CaTcF6 [No. 149] / DFT-PBEsol / energy of formation -2.68 eV per atom
ErCr2Ga2 [No. 139] / DFT-PBEsol / energy of formation -0.11 eV per atom
PbMg2Se2Te [P3m1] / DFT-HSE06 (remark: doubtful: it includes the strain energy of another functional's geometry) / energy of formation -0.98 eV per atom
ordered Sn1.5Si2.5C3 [No. 160] / DFT-r2SCAN / energy of formation 0.77 eV per atom
Nb3WTe2S2Se4 [Pm] / DFT (LDA) (remark: doubtful: it includes the strain energy of another functional's geometry) / energy of formation -0.80 eV per atom
Mg2FeH6 [No. 225] / DFT-HSE06 / energy of formation -0.28 eV per atom [measured: formation enthalpy = -232.2 kJ/mol]
Ge7S2SeTe4 [No. 160] / DFT-PBEsol / energy of formation -0.14 eV per atom
W2Se [No. 12] / DFT-PBEsol / energy of formation 0.08 eV per atom
MgAgScSe3 [Cm] / DFT (LDA) (remark: doubtful: it includes the strain energy of another functional's geometry) / energy of formation -0.99 eV per atom
Pb5C3Ge2 [No. 156] / SCAN (remark: doubtful: it includes the strain energy of another functional's geometry) / energy of formation 1.10 eV per atom
Nb3B2 [No. 127] / OFR2 / energy of formation -0.70 eV per atom
La2Cu4GeSb3 [P-4m2] / DFT-PBEsol / energy of formation -0.56 eV per atom
SrMgYTaO6 [No. 216] / DFT-r2SCAN / energy of formation -3.26 eV per atom
ReTe2 [No. 194] / DFT-r2SCAN (remark: doubtful: it includes the strain energy of another functional's geometry) / energy of formation 0.15 eV per atom
Ge2Ga2Te5 [No. 164] / DFT-r2SCAN (remark: doubtful: it includes the strain energy of another functional's geometry) / energy of formation -0.12 eV per atom
Rb3VCO8 [No. 8] / SCAN (remark: doubtful: it includes the strain energy of another functional's geometry) / energy of formation -1.85 eV per atom